Q: What does r²SCAN+rVV10 give for the (1 0 1) surface of Al2SeSi in I-42d (remark: may be polar)?
A: The γ_surf is 1.03 J m⁻².

Q: What does r²SCAN+D4 give for the (2 0 1) surface of P4Se5 in Pna2_1?
A: The γ_surf is 0.14 J m⁻².

Task: estimate the r²SCAN+rVV10 result for the (001) surface of C15H8O2NF3 in Cc.
Answer: γ_surf 0.12 J m⁻²

Task: estimate the r²SCAN result for the (100) surface of Cd2Ge2As3P in C2.
Answer: γ_surf 0.69 J m⁻²

Task: estimate the r²SCAN result for the (101) surface of Sc3OsC4 in Immm.
Answer: γ_surf 2.13 J m⁻²

Task: estimate the r²SCAN result for the (0 1 0) surface of As4CoFe in P2/m.
Answer: γ_surf 1.19 J m⁻²

Q: What does r²SCAN+rVV10 give for the (1 0 0) surface of kesterite-type Cu2SiTe4Zn?
A: The γ_surf is 0.72 J m⁻².

Q: What does r²SCAN give for the (30-31) surface of CaNi3Zn2 in P6/mmm (nonmagnetic calculation)?
A: The γ_surf is 1.50 J m⁻².

Q: What does GGA-PBEsol give for the (1 0 1) surface of Al12Fe7 in P-1?
A: The γ_surf is 2.03 J m⁻².

Q: What does r²SCAN give for the (2 2 1) surface of GaO6Y3 in Cmc2_1 (remark: may be polar)?
A: The γ_surf is 1.26 J m⁻².

Q: What does r²SCAN give for the (0 0 1) surface of Pt5SbSi in P4/mmm?
A: The γ_surf is 1.22 J m⁻².

Q: What does r²SCAN give for the (110) surface of Fe13Ga3 in Pm-3m?
A: The γ_surf is 2.12 J m⁻².

Task: estimate the r²SCAN result for the (01-12) surface of O3TiV in R3c (remark: may be polar).
Answer: γ_surf 1.48 J m⁻²

Q: What does r²SCAN give for the (01-11) surface of Co2Fe7 in P-3m1?
A: The γ_surf is 2.78 J m⁻².

Task: estimate the r²SCAN result for the (1 0 0) surface of La2SrTe4 in I-42d (alternative termination).
Answer: γ_surf 0.52 J m⁻²

Task: estimate the r²SCAN+U result for the (1 0 1) surface of CaF6Mn2 in P4_2/mnm.
Answer: γ_surf 0.64 J m⁻²

Task: estimate the r²SCAN result for the (010) surface of beta-Ca2SiO4 in P21/c.
Answer: γ_surf 1.00 J m⁻²

Task: estimate the r²SCAN+rVV10 result for the (001) surface of ZrSe3 in P21/m.
Answer: γ_surf 0.17 J m⁻²

Q: What does r²SCAN give for the (0001) surface of GeKP in P6_3mc?
A: The γ_surf is 0.50 J m⁻².

Q: What does r²SCAN give for the (1 1 -2) surface of PtY2Zn in P2_1/m?
A: The γ_surf is 1.11 J m⁻².

Q: What does r²SCAN+rVV10 give for the (2 1 0) surface of AgCs2F6Tl in Fm-3m?
A: The γ_surf is 0.50 J m⁻².

Q: What does r²SCAN give for the (1 0 3) surface of B2C2Ca in I4/mcm?
A: The γ_surf is 1.50 J m⁻².

Task: estimate the r²SCAN result for the (0 0 1) surface of Fe7Mn6 in C2/m.
Answer: γ_surf 2.09 J m⁻²

Q: What does r²SCAN give for the (11-21) surface of N6TiZr5 in P6_3/mcm?
A: The γ_surf is 2.18 J m⁻².

Q: What does r²SCAN give for the (0 1 2) surface of In5Ni in Pmma (nonmagnetic calculation)?
A: The γ_surf is 0.54 J m⁻².

Q: What does r²SCAN give for the (1 0 1) surface of Sb2SnTi5 in I4/mcm?
A: The γ_surf is 1.18 J m⁻².

Task: estimate the r²SCAN result for the (0 1 0) surface of brownmillerite C4AF.
Answer: γ_surf 1.34 J m⁻²

Q: What does r²SCAN give for the (21-30) surface of CoZn3 in P6_3/mmc?
A: The γ_surf is 1.23 J m⁻².

Task: estimate the r²SCAN result for the (3 2 1) surface of B2Co9Si4 in I-42m.
Answer: γ_surf 2.45 J m⁻²

Task: estimate the r²SCAN result for the (1 2 1) surface of AlNbNi in Imma.
Answer: γ_surf 2.34 J m⁻²

Task: estimate the r²SCAN result for the (100) surface of K2NiH5 in P4/mmm (no spin).
Answer: γ_surf 0.28 J m⁻²

Q: What does r²SCAN give for the (3 1 0) surface of TlSe-type In0.5Ga0.5Te?
A: The γ_surf is 0.21 J m⁻².